{"compound": "La5Pd5Zn2", "space_group": "C2/m, #12", "system": "V_La[0] defect (10-fold site), 36-atom cell", "method": "r2SCAN", "mean outward NN displacement Δr around the defect [Å]": -0.647, "maximum host-atom displacement Δr_max [Å]": 2.215}
{"compound": "NbAg2", "space_group": "P6/mmm, #191", "method": "PBEsol", "V/N [Å³ per atom]": 16.7}
{"compound": "ScCu5", "space_group": "F-43m, #216", "system": "Ta_Sc defect, 1 in 4", "method": "r2SCAN", "substitution energy [eV]": 1.54}
{"compound": "InGa3(100) surface", "space_group": "I4/mmm, #139", "system": "8.1 Å film", "method": "r2SCAN", "remark": "doubtful", "density of states within about 0.2 eV of the Fermi energy [states/eV per atom]": 0.326}
{"compound": "AmO2", "space_group": "Fm-3m", "system": "N substituting for O, 1 in 16", "method": "MS-PBEl", "remark": "doubtful: it includes the strain energy of another functional's geometry", "substitution energy [eV]": 3.88}
{"compound": "Mg5YAg6(001) surface", "space_group": "P2/m, #10", "system": "21.3 Å film", "method": "r²SCAN+D3(BJ)+SOC", "density of states within about 0.2 eV of the Fermi energy [states/eV per atom]": 0.360}
{"compound": "CuAlTe2 (copper aluminum ditelluride)", "system": "V_Al[0] defect in a sheet, 36-atom cell, from the pure elements", "method": "PET-OMat-S (machine-learned potential)", "E_form [eV]": 1.98}
{"compound": "ScAgAl", "space_group": "P-62c", "method": "r2SCAN", "volumetric mass density [g cm⁻³]": 5.343, "avg. NN distance rNN [Å]": 2.742, "lattice parameter a [Å]": 7.435, "unit cell dimension c [Å]": 7.003, "average distance between Ag and its 9 nearest neighbours [Å]": 2.811}